Calculated properties

crystal, space group, system, functional, remark, result
4H-SiC, P63mc, "As migration by the vacancy mechanism, path: the lowest for long-range travel within one plane, on Si's site, paired with a vacancy of Si, charge -2", hybrid DFT (HSE06), a rival form or path lies close; not checked against measurements, "volume of migration, defined as +∂Em/∂p -2.1 Å³"
Ru(0001) slab with an ordered (2×2) overlayer of O adatoms in threefold hcp positions (¼ monolayer), -, "C atom (in C4F5; bonded to F and 2 C, and to Ru of the surface; one of 2 alike) of reacted hexafluorobutadiene (split into F (on Ru) and C4F5 (on O and Ru)), adsorbate coverage of 0.99 per nm²", r2SCAN ΔSCF on r2SCAN+rVV10 geometries, not checked against measurements; other products may be lower, "core-level C 1s binding-energy shift (relative to C bonded to 2 C and F in gaseous C4F6, after adding the adsorbate-free surface's work function) -3.61 eV; initial-state part of the C 1s shift (relative to C bonded to 2 C and F in gaseous C4F6, after adding the adsorbate-free surface's work function) -0.15 eV; final-state (screening) part of the C 1s shift (relative to C bonded to 2 C and F in gaseous C4F6, after adding the adsorbate-free surface's work function) -3.46 eV"
Hf2PbC, P63/mmc, r2SCAN structure, LAK, -, "product of bulk resistivity and electron mean free path for current along a, with constant mean free path 9.79 ×10⁻¹⁶ Ω m²; resistivity–mean free path product for transport along c, constant-λ approximation 40.6 ×10⁻¹⁶ Ω m²; resistivity-mean free path product ρλ in the constant-λ approximation (from the orientationally averaged conductivity) 13.1 ×10⁻¹⁶ Ω m²"
ZnInGaO4, R3m, "Fe on Zn's site, ordered model, charge +2, 4 unpaired electrons, no free-carrier scattering, 1e20 defects/cm³, averaged over directions", HSE06 (partly with r2SCAN force constants) + T-matrix and Boltzmann transport, "the same calculation in r2SCAN missed its lab check on dopants that give free carriers; the defect's scattering is probably a little low; leaves out scattering by the defect's spin or reorientation; the real, disordered material conducts heat much less well", phonon thermal conductivity kph at 300 K for a Casimir length of 20 nm 5.01 W/mK; phonon thermal conductivity kph at 300 K for a Casimir length of 100 nm 8.46 W/mK; phonon thermal conductivity kph at 300 K for a Casimir length of 1000 nm 14.2 W/mK
gaseous SiCl2(thf)⁻, -, "doublet, in loosely held pieces, anion of: dichloro(tetrahydrofuran)silicon", ωB97X-D3(BJ), -, Hirshfeld charge q(Si) -0.21 e; partial charge per Cl atom (Hirshfeld) -0.32 e; spin population (Hirshfeld) of the silicon atom 0.78; Hirshfeld ρs per Cl atom 0.08
the gas-phase reaction Y(acnac)3 → Y(acnac)2 + acnac, -, acnac: 4-methylamino-3-penten-2-onato, PBE0-D3(BJ), -, interatomic distance from yttrium to the nitrogen atom of the leaving ligand in the reactant 2.410 Å; interatomic distance from yttrium to the oxygen atom of the leaving ligand in the reactant 2.220 Å; Wiberg-Mayer bond order to the leaving group (total) 0.84; Bader charge of the leaving ligand in the reactant -0.77 e; electronic dissociation energy to unrelaxed fragments 577 kJ mol⁻¹
clean TiN(100) surface, -, "HfCl4 adsorbed on a full inhibitor layer of butylphosphonic acid (bound by BuPO3H2 → PC4H10O3* + ½ H2; 5.6 per nm²), less one molecule per cell,, 1.78 nm² surface unit cell", r2SCAN+rVV10, not checked against measurements, ΔE_ads for the molecularly adsorbed state (negative = stable) -0.49 eV
"fluorinated m-ZrO2(-111), F areal density 18.0 × 10¹⁴ cm⁻²", -, "reaction Zr* + F* + HCl(g) → ZrCl* + HF(g) at a top Zr atom (originally bonded to already come out onto the surface, 6.4 Å from its site, and has 6 F), 1.33 nm² cell of a rebuilt version of the surface", r2SCAN+rVV10, "not checked against measurements; the surface has many rebuilt forms, and lower ones may exist; the surface is metastable, as it has a lower form", reaction energy ΔE for taking up the ligand 0.23 eV
interstitial H at the Σ11 (113)[1-10] symmetric tilt grain boundary in L12 Al3Sc, -, 0.9 solute atoms/nm², PBEsol + Landauer transport, the same calculation in r2SCAN missed its lab check on pure metals' clean boundaries; may not be converged, segregation-induced change in GB specific resistance -0.22 fΩ m²; areal resistance 1.49 fΩ m²; average electron reflection coefficient 46.2 %; area-normalized Landauer conductance 0.3094 ×10¹⁵ S/m²
CNH* dissociation into NH* and C* on Rh(111), -, -, harmonic transition-state theory on r2SCAN+rVV10//rev-vdW-DF2, the same calculation in rev-vdW-DF2 missed its lab check on barriers; the slab's lower magnetic state isn't used, "lg(k_fwd/s⁻¹) at 200 °C -2.5; lg(k_fwd/s⁻¹) at 300 °C 0.0; lg(k_fwd/s⁻¹) at 400 °C 1.7; log10 of the reverse rate coefficient in s⁻¹ per surface site at 300 °C, for unit coverages of the reacting species -3.1"
amorphous indium gallium zinc oxide with an atomic ratio of In:Ga:Zn = 1:1:4, -, "Zn atom (bonded to 4 O at 1.84 to 2.02 Å), melt-quench model no. 3, without defects", DFT (r2SCAN), such values missed their lab check; a learned potential made the glass, ⁶⁷Zn quadrupole coupling constant (C_Q) 25.2 MHz; ηQ 0.83
gaseous PMe2(OSiMe3), -, name: dimethyl(trimethylsiloxy)phosphine, binary-encounter-Bethe (BEB) theory on Hartree-Fock orbitals with an ωB97M-V threshold, not checked against measurements, Maxwell-averaged electron ionisation rate coefficient ⟨σv⟩ at Te = 2 eV 5.9e-16 m³/s; Maxwell-averaged electron ionisation rate coefficient ⟨σv⟩ at Te = 3 eV 4.3e-15 m³/s; Maxwell-averaged electron ionisation rate coefficient ⟨σv⟩ at Te = 5 eV 2.8e-14 m³/s; Maxwell-averaged electron ionisation rate coefficient ⟨σv⟩ at Te = 10 eV 1.5e-13 m³/s